Q: What does HSE06+rVV10 on r2SCAN+rVV10 geometries give for single Au atom on suspended single-layer GaSe with one V_Se in the top face (remark: the same calculation in r2SCAN+rVV10 missed its lab check; the highest hop lies on one face, not in the crossing)?
A: The saddle-point energy for permeation relative to the free atom is -0.59 eV and the E_TS for penetration vs. adatom on the pristine sheet is 0.19 eV.